- monoclinic TiSnPtS6 (Cm, no. 8), two-dimensional crystal, 2L: r2SCAN+SOC (remark: doubtful) EA 5.31 eV
- ScZr2Au6 (C2/m), (010) surface, 23.0 Å film: r²SCAN work function Φ 4.44 eV
- monoclinic Sb3AsS6 (P21/m, no. 11), two-dimensional crystal, 2L: HSE06+D3(BJ) E_vac − E_VBM 5.69 eV
- (10-10) hexagonal TaMoSi surface (P-62m, no. 189), 11.9 Å thick layer: HSE (remark: doubtful: it includes the strain energy of another functional's geometry) surface formation energy 3.05 J/m^2
- Cu7GaSi2 (I4/mmm), (100) surface, 7.9 Å film: r²SCAN DOS near EF (about ±0.2 eV) 0.332 states/eV per atom
- tetragonal HfCoAl5 (P4/mmm, no. 123), Hf(Al)^{×} (12-fold site), simulation box of 28 atoms: r²SCAN DOS near EF (about ±0.4 eV) 0.378 states/eV per atom
- hexagonal Sc5Si3 (P63/mcm, no. 193), Bi(Si), site fraction 1/12: r2SCAN+rVV10+SOC (remark: doubtful: it includes the strain energy of another functional's geometry) energy of substitution 0.47 eV
- cubic PtTe2 (Pa-3, no. 205), V(Pt)^{×}, 24-atom host supercell, Pt-rich regime: GGA-PBEsol (remark: doubtful) energy of formation 0.60 eV
- orthorhombic Y6Au5Sn (Cmmm, no. 65): r²SCAN unit-cell edge length a 5.096 angstrom, lattice parameter b 15.33 angstrom, lattice constant c 7.280 angstrom, density ρ 9.560 g/cm^3, average nearest-neighbor distance 3.097 angstrom, smallest interatomic separation 3.077 angstrom
- (11-20) rhombohedral Cd4HgS2Se3 surface (R3m, no. 160), 6.4 Å thick layer: r²SCAN EA 4.14 eV
- Ta9As2Te16 (P1), far pair: rev-vdW-DF2 DOS near EF (about ±0.4 eV) 0.427 states/eV per atom
- (0001) hexagonal MnNi3 surface (P63/mmc, no. 194), 8.1 Å thick layer: rev-vdW-DF2 DOS near EF (about ±0.2 eV) 1.286 states/eV per atom, electron spin polarization in an energy window around EF -38.45 %, largest local magnetic moment (spin contribution) 3.574 μB
- monoclinic Pt2S3Se (C2/m, no. 12), two-dimensional crystal, 2L: HSE06+D3 E_vac − E_VBM 6.26 eV
- BiSb3S2Te4 (Pm): HSE06+D3 calculated smallest valence-to-conduction band gap at the same k-point 0.661 eV
- triclinic V4O9N (P1, no. 1), intermediate pair: LDA+U (remark: doubtful: it includes the strain energy of another functional's geometry) pair interaction energy E_int (negative values indicate attraction) -4.387 eV
- spinel Mg2GeO4: optB88-vdW calculated widest gap in the density of states around EF 3.377 eV, calculated energy gap between occupied and unoccupied states 3.377 eV [measured: Mg2GeO4 (spinel, Fd-3m): optical gap = 5.1 eV (film, spectroscopic ellipsometry)]
- graphite (C) (P63/mmc), Cl substituting for C (site 1 of 2), 1 in 48: r²SCAN (remark: doubtful: it includes the strain energy of another functional's geometry) energy of substitution 10.24 eV
- NaBa2O6At (Fm-3m): HSE ΔHf -1.75 eV/atom
- barite-type TlO4Cl: r2SCAN+rVV10 ΔHf -0.38 eV/atom [measured: formation enthalpy = -138 kJ/mol (orthorhombic, 298 K)]
- rhombohedral CsRb2Au3As2 (R-3m, no. 166), Cs(Rb)^{×}, simulation box of 32 atoms: DD-RSH-CAM calculated widest gap in the density of states around EF 2.125 eV, calculated energy gap between occupied and unoccupied states 2.125 eV
- hexagonal Y3Sc2Sb3 (P63/mcm, no. 193), La(Y), 8.33% La doping: LDA DOS near EF (about ±0.4 eV) 0.871 states/eV per atom
- trigonal Ni5Cu3In4 (P3m1, no. 156), Pt(Cu) (next to 5 In and 9 Ni), site fraction 1/9: GAM (remark: doubtful: it includes the strain energy of another functional's geometry) energy of substitution -0.59 eV
- Zr2MnRh, thin film exposing the (110) face, around 11 Å in thickness: EV93 DOS near EF (about ±0.2 eV) 0.673 states/eV per atom, electron spin polarization in an energy window around EF -36.83 %, largest local magnetic moment (spin contribution) 2.865 μB
- Mg2CdHgSe4 (P3m1): r²SCAN volume per atom 27.8 A^3/atom
- Ag2CrO2, thin film exposing the (10-10) face, around 10 Å in thickness: r²SCAN DOS near EF (about ±0.2 eV) 0.253 states/eV per atom, electron spin polarization in an energy window around EF 65.78 %, largest local magnetic moment (spin contribution) 2.511 μB
- orthorhombic CaHf2Ir2 (Fmmm, no. 69): r²SCAN volume per atom 21.9 A^3/atom
- tetragonal PdAu9Ag2 (P4/mmm, no. 123), Pd(Ag)^{×}, simulation box of 24 atoms: r²SCAN (remark: doubtful: the cell, or its vacuum, may be too small for this result) average outward breathing displacement of the defect's nearest neighbours -0.014 angstrom
- tetragonal BaIr2Sn2 (P4/nmm, no. 129): HSE calculated band gap 0.00 eV
- cubic Ti3In (Fm-3m, no. 225): HISS calculated band gap 0.00 eV
- monoclinic Cd4SSe3 (Pm, no. 6), S(i)^{×}, simulation box of 32 atoms: mBEEF calculated widest gap in the density of states around EF 0.869 eV, calculated energy gap between occupied and unoccupied states 0.869 eV
- (110) cubic NbVMo2 surface (Fm-3m, no. 225), 6.6 Å thick layer: r²SCAN average nearest-neighbor distance 2.670 angstrom, slab thickness d between the centres of the outermost atoms 4.455 angstrom, smallest interatomic separation 2.625 angstrom
- cubic IrNiSi (F-43m, no. 216), Zn(Si), site fraction 1/8: r²SCAN unit-cell edge length a 5.460 angstrom, mean dopant-site bond length (CN = 8) 2.423 angstrom, ΔV_atom/V_atom 0.960 %